First-principles data

According to DFT (r2SCAN), the (11-20) 180° domain wall in wurtzite InN (armchair IDB, ε11 = ε22 = -4% (3 = polar axis)) (remark: not checked against measurements; one structure has almost no gap) has a wall energy of 301.9 mJ/m² and a DW migration barrier (whole wall, one step) of 316.8 mJ/m². At the r2SCAN+rVV10 level, the reaction Sn(acac)2* + F* + Hacac(g) → Sn(acac)3* + HF(g) at a top Sn atom (originally bonded to 5 O and 1 F) on surface-fluorinated rutile-type SnO2(110) with an areal F density of 9.3 nm⁻² (1.29 nm² slab cell) (remark: not checked against measurements; a state may be metastable; crowded by its periodic images; sensitive to the slab's thickness) shows a reaction energy of the ligand uptake step of 0.85 eV.